Simulation summary

We ran r2SCAN+rVV10 on the reaction Se-Se + HF → Se-F + H-Se of one molecule with one Se-Se bond in As$_{2}$Se$_{3}$ in the amorphous state (at one 2.35 Å bond picked for a low transition state, with the attacked Se bonded to 1 Se and 1 As, and the leaving Se to 1 Se and 1 As at an angle of 92° to the bond, in the product) (remark: a learned potential made the glass; the attacked bond doesn't fully break) and found that its q$_{Bader}$(attacked Se) is 0.25 e, its AIM charge on the departing selenium atom is -0.04 e, its Bader charge of the molecule-derived F is -0.67 e and its Bader charge of the transferred hydrogen is -0.02 e.
When gaseous WCl2Br2 (name: dibromodichlorotungsten) is calculated with binary-encounter-Bethe (BEB) theory on G0W0 levels//ωB97X-D3(BJ) (remark: not checked against measurements), the 10 eV total electron ionisation (EI) cross-section is 0.308 Å², the 12 eV total electron ionisation (EI) cross-section is 0.913 Å², the 15 eV total electron ionisation (EI) cross-section is 3.91 Å², the 20 eV total electron ionisation (EI) cross-section is 9.18 Å², the 30 eV total electron ionisation (EI) cross-section is 15.5 Å² and the 50 eV total electron ionisation (EI) cross-section is 19.9 Å².
When Sn on Hf's site next to W on Hf's site in monoclinic HfO2 (P21/c) (charge 0, spin 1, about C1 symmetry, nucleus: Hf with 7 O at 2.05 to 2.24 Å, 3.56 Å from the atom with the most spin, mean of 2 alike) is calculated with DD-PBE0 on HSE06 geometries (remark: hardly checked against measurements for such a metal; the isotropic part lacks core polarization), the isotropic hyperfine coupling constant of ¹⁷⁷Hf is 4.93 MHz and the dipolar ¹⁷⁷Hf hyperfine coupling constant T (A∥ = a$_{iso}$ + 2T) is 0.23 MHz.
We ran r2SCAN with HSE06 band edges on S$_{\mathrm{O}}$ in C-type Dy$_{2}$O$_{3}$ (remark: the host's gap may be too narrow; 4f levels left out) and found that its E(+2/0) - E$_{VBM}$ is 1.68 eV and its E$_{CBM}$ - E(+2/0) is 3.77 eV.
When Rh(CH2CHCH2)3 adsorbed on Rh(111) precovered with 5.1 H per nm² (1.57 nm² cell) is calculated with rev-vdW-DF2 (remark: this method missed its lab check on clean surfaces; it may split as it lands), the ΔE$_{ads}$ relative to the clean surface (positive = weaker adsorption) is 0.07 eV.
When a near-interface Ge dangling bond backed by three Ge, GeO$_{2}$ on Ge(001) (0.9 Å into the Ge from interface 1, total charge 0, reaction: Ge-Cl + H2O → Ge-OH + HCl) is calculated with r2SCAN+rVV10 + transition-state theory with a kT/h prefactor (remark: one path at one site in one model; the products have a lower arrangement; not checked against measurements), the log10 of the reverse-reaction rate per second with zero-point vibrational energy correction, 125 °C is 10.7 and the log10 of the reverse-reaction rate per second with zero-point vibrational energy correction, 400 °C is 11.9.
We ran r2SCAN molecular dynamics on one impact of a neutral 25 eV H atom on bare amorphous Al2O3 (incident along the normal, on a line that passes 0.79 Å from O 0.6 Å below the top and 0.88 Å from Al 1.2 Å below the top, slab at 0 K, at the moment of the greatest force on the projectile) (remark: the slab is thin for this impact; one trajectory, not a mean; a learned potential made the glass) and found that its depth of the incident particle beneath the highest host atom (negative when above) is 5.10 angstrom.
We ran DD-RSH-CAM on Ir$_{\mathrm{Mg}}$ in cubic Zn$_{3}$MgSe$_{4}$ (P-43m, #215) (atomically ordered alloy) (remark: spin-orbit coupling matters here, and is left out; less sure for a partly filled d or f shell; a charge may not be stable) and found that its E(+3/+2) - E$_{VBM}$ is 0.07 eV and its E$_{CBM}$ - E(+3/+2) is 3.30 eV.